formula & space group & system & method & remark & result \\
\hline
Mg$_2$Nb$_2$O$_7$ & C2/m, no. 12 & (010) facet, 13.1 Å film & PBEsol & - & surface energy 0.70 J/m² \\
MgSc$_4$Ag & P4/mmm, no. 123 & - & PET-OMat-S (machine-learned potential) & without LO-TO splitting & highest zone-center phonon 234 cm⁻¹ \\
K$_3$In$_2$Br$_5$ & I4/mmm, no. 139 & (110) facet, 13.0 Å film & HSEsol & - & calculated band gap 3.13 eV \\
GeCu$_2$O$_4$ & Fddd, no. 70 & vanadium-for-Cu substitution, 1 in 8 & r2SCAN & doubtful: the moment doesn't fit the electron count, so bands are partly filled on this k-mesh & net spin moment of the cell 1.485 μB; largest spin moment on one atom 1.621 μB \\